DFT results

[LAK on r2SCAN geometries] amorphous InGaZnO4, Ga atom (bonded to 5 O at 1.83 to 2.09 Å), defect-free, quenched sample 8 (remark: such values missed their lab check; a learned potential made the glass): nuclear quadrupole coupling constant C_Q of ⁷¹Ga = -11.6 MHz